At the DFT (PBEsol) level, Cd₃SSe₂ in P31m (remark: without LO-TO splitting) shows a highest-frequency Γ mode without LO–TO splitting of 271 1/cm.
At the DFT (PBEsol) level, CdCN₂ in R3̄m (sheared by +2.4% between the [112̄0] and [11̄00] axes) (remark: without LO-TO splitting) shows a highest-frequency Γ mode without LO–TO splitting of 2044 1/cm.